{"compound": "tetragonal AlAs2NbTl", "space_group": "P-4m2, tetragonal", "method": "DFT (PBE)", "formation energy from the elements [eV atom⁻¹]": -0.08}
{"compound": "orthorhombic AlInN2", "space_group": "Pna21, orthorhombic", "method": "PET-OMat-S (machine-learned potential)", "average volume per atom [Å3/atom]": 13.0}
{"compound": "Ba2SbTaO6", "space_group": "Fm-3m", "method": "HSEsol", "theoretical Eg^dir [eV]": 2.572}
{"compound": "tetragonal CsLaO7P2", "space_group": "P4/mmm, tetragonal", "method": "SevenNet-l3i5 (machine-learned potential)", "average volume per atom [Å3/atom]": 12.5}